PET-OMAD-S (machine-learned potential) gives AlGa2P2Sb (space group Cm) (+1% biaxial strain in the (100) plane) a volume per atom of 23 Å³ per atom.
HISS gives LaPd4Zn (space group Cmmm) a calculated Eg of 0.0 eV.
r2SCAN predicts that Sb6GaP4As3 (space group R3m) (keeping the In6GaP4As3 lattice) has a nearest-neighbor distance averaged over all atoms of 2.659 Å and an average Sb-site bond length (4 nearest neighbors) of 2.732 Å.
MACE-MPA-0+D3(BJ) (machine-learned potential) predicts that CuMn2InS4 (space group I-42m) has a polycrystalline shear modulus in the Voigt-Reuss-Hill approximation of 14.10 GPa, a Young's modulus (Voigt–Reuss–Hill average) of 39.41 GPa, a Poisson's ratio (Hill) of 0.397, an aggregate compressional wave velocity VP of 4.477 km/s, an aggregate shear-wave velocity VS of 1.849 km/s and a Debye temperature from elastic constants of 225.9 K.
r2SCAN+D4 gives Sr2Cd4AlInSi2 (space group C2) a volume per atom of 24 Å³ per atom.
r2SCAN gives Ba2PSbO6 (space group Fm-3m) an orientationally averaged effective hole mass (harmonic average) of 0.890 m_0, a polycrystalline shear modulus in the Voigt-Reuss-Hill approximation of 76.82 GPa, a Young's modulus (Voigt–Reuss–Hill average) of 197.9 GPa, a Poisson's ratio (Hill) of 0.288 and an aggregate compressional wave velocity VP of 6.249 km/s.
HSE06 predicts that FrOsF6 (space group R-3m) (+2% (10-10) biaxial strain) has a total magnetic moment per atom of 0.4 μ_B/atom.
HSE06 predicts that Cu2Al3 (space group P-3m1) (uniaxial strain ε = +1% along [11-20]) has a lowest optical phonon frequency at Γ (imaginary shown as negative) of 116.8 cm⁻¹.
DSH predicts that brownmillerite Sr2In2O5 (space group Ima2) (+1.6% uniaxial strain along [100]) has a calculated Eg of 3.5 eV.
LDA predicts that Mg2AuCu (space group P4/mmm) has a formation energy per atom of -0.4 eV/atom.
PET-OMat-S (machine-learned potential) predicts that rocksalt BaTe (under biaxial strain of +3% in the (110) plane, other dimensions fixed) (remark: without LO-TO splitting) has a highest Γ-point phonon frequency of 79 cm⁻¹.
r2SCAN+rVV10 gives Hf6CuAg5 (space group Cmm2) a formation energy per atom of -0.1 eV/atom.
AM05 gives Fe3PbGe2 (space group P-6m2) a total magnetic moment per atom of 1.1 μ_B/atom.
MACE-MPA-0 (machine-learned potential) gives TiPt (space group P21/m) (remark: doubtful) a formation energy per atom of -0.9 eV/atom.
OFR2 predicts that Y2PdAg (space group P4/mmm) has a volume per atom of 22 Å³ per atom.
HSEsol predicts that Ru3PdAl4 (space group Pmmm) has a density of states within about 0.2 eV of the Fermi energy of 0.229 states/eV per atom.